r2SCAN+rVV10 run on rhombohedral ordered Ga0.5Al0.5Sb0.5As0.5(11-20) surface [R3m], terminated by GaAlSbAs over GaAlSbAs finished: surface energy = 0.7 J/m2
r2SCAN+rVV10 run on triclinic Sn2H3CPO3Cl2(001) surface [P-1], terminated by Sn over Cl finished: surface energy = 0.2 J/m2
r2SCAN run on rock-salt zirconium(III) nitride(100) surface [Fm-3m], terminated by ZrN over ZrN finished: surface energy = 1.6 J/m2
r2SCAN run on Ti3AlN [Cmcm], (130) surface, ending in Al over 3 Ti finished: surface energy = 2.1 J/m2
r2SCAN run on trigonal BiF6Zn(0001) surface [P-31c], terminated by half a plane of Zn over 3 F finished: surface energy = 0.1 J/m2
r2SCAN run on cubic HfPd(100) surface [Pm-3m], terminated by half a plane of Pd over Hf finished: surface energy = 1.8 J/m2
r2SCAN run on L12 Fe3Pt [Pm-3m], (110) surface, ending in half a plane of Fe over FePt finished: surface energy = 2.2 J/m2
r2SCAN run on CaPtSb [Pnma], (001) surface, ending in Ca over PtSb finished: surface energy = 1.1 J/m2
r2SCAN run on rhombohedral Co3NiY2(0001) surface [R-3m], terminated by half a plane of Ni over Y finished: surface energy = 1.4 J/m2
r2SCAN run on tetragonal Ba3GeO5(101) surface [I4/mcm], terminated by half a plane of O over O and Ba finished: surface energy = 0.7 J/m2
r2SCAN run on hexagonal CrLa3O6S3W(11-20) surface [P63/m], terminated by half a plane of La over S finished: surface energy = 0.9 J/m2
r2SCAN+rVV10 run on tetragonal ordered MgTe0.5S0.5(101) surface [I-42d], terminated by half a plane of Mg over Te finished: surface energy = 0.7 J/m2
r2SCAN run on cubic BRh6Ti2(110) surface [Fm-3m], terminated by 2 Rh over Ti2Rh2B finished: surface energy = 2.8 J/m2
r2SCAN run on hexagonal AuGeSm(10-10) surface [P63mc], terminated by half a plane of Sm over AuGe finished: surface energy = 1.4 J/m2
r2SCAN run on half-Heusler CuMgSb(110) surface, terminated by CuMgSb over CuMgSb finished: surface energy = 0.8 J/m2
r2SCAN+U run on monoclinic F8NiSb2(110) surface [C2/c], terminated by 2 F over Sb finished: surface energy = 0.2 J/m2